Formula	Space group	System	Method	ωp,intra [eV]
orthorhombic IrNbB3	Cmcm	-	r²SCAN, from the optical spectrum	4.49
hexagonal Mg2LuB6	P6/mmm	-	r²SCAN, from the optical spectrum	4.15
trigonal InPd2Se3	P-3m1	-	r²SCAN+rVV10, from the optical spectrum	3.18
hexagonal Co2Y2I	P63/mmc	-	r²SCAN+rVV10, from the optical spectrum	2.46
tetragonal Na6HCl3	P4mm	-	r²SCAN, from the optical spectrum	2.10
tetragonal Bi4Li2Na3	I4/mmm	-	r²SCAN+rVV10, from the optical spectrum	6.91
Na2Au2Sn	R-3m	wavelength: 633, thickness: 10	PBEsol, from the optical spectrum	6.12
cubic PdAs	Fm-3m	wavelength: 532, thickness: 10	PBEsol, from the optical spectrum	8.92
Rh6CdAs4	P-6m2	-	r²SCAN, from the optical spectrum	2.57
tetragonal Pd2Mg5Ca2Na	P4/mbm	-	r²SCAN, from the optical spectrum	4.66
orthorhombic NiAc2Po6	Amm2	-	r²SCAN+rVV10, from the optical spectrum	5.38
orthorhombic ThSbTe	Immm	wavelength: 633, thickness: 10	PBE, from the optical spectrum	1.59
tetragonal Pb2In2Sr	I4/mmm	wavelength: 300, thickness: 10	PBEsol, from the optical spectrum	4.91
orthorhombic Cu2NaO3	Cmmm	-	r²SCAN, from the optical spectrum	3.36
tetragonal Sr2As	I4/mmm	-	r²SCAN+rVV10, from the optical spectrum	1.54
rhombohedral Mg6SrSi4	R-3c	-	r²SCAN, from the optical spectrum	2.61